First-principles data

Formula; Symmetry; System; Theory; Remark; Result
GaSbSe; Cm; -; GLLB-SC; doubtful; directionally averaged hole effective mass (harmonic mean) 0.436 m_e
elemental chlorine (Cl); Cmce, #64; at 6 GPa; rev-vdW-DF2; doubtful; directionally averaged hole effective mass (harmonic mean) 0.607 m_e
demicheleite-(I) (BiSI); Pnma; -; r2SCAN+D3(BJ); -; directionally averaged hole effective mass (harmonic mean) 1.007 m_e
Sn2TiO4; P42/mbc, #135; -; DFT (r2SCAN); -; directionally averaged hole effective mass (harmonic mean) 0.876 m_e
AuInS2; Pna21; -; DFT (PBEsol); doubtful; directionally averaged hole effective mass (harmonic mean) 0.948 m_e
SrCaSn2O6; P4/mmm, #123; -; PBEsol+D3; doubtful; directionally averaged hole effective mass (harmonic mean) 0.991 m_e
anti-La2O3-type trimagnesium dinitride; -; (11-20) biaxial strain, ε = -1.5%; BLYP; -; "directionally averaged hole effective mass (harmonic mean) 0.446 m_e; total energy per atom referenced to zero strain 3.167 meV per atom; average in-plane normal stress (+ tensile, − compressive) -2.883 GPa"
C6H8N10O10; P-1, #2; at 3 GPa; HISS; doubtful; directionally averaged hole effective mass (harmonic mean) 2.223 m_e
C17H15NO4; P1; -2% biaxial strain in the (001) plane; rVV10; doubtful; directionally averaged hole effective mass (harmonic mean) 6.186 m_e
MgGeO3; P21/m; +1.5% uniaxial strain along [010]; LMBJ; doubtful; directionally averaged hole effective mass (harmonic mean) 4.243 m_e
CdTiN2; Pna21, #33; -; SG4; -; directionally averaged hole effective mass (harmonic mean) 1.159 m_e
Ga2Al3P5; R3m, #160; -; DFT (r2SCAN); -; directionally averaged hole effective mass (harmonic mean) 0.299 m_e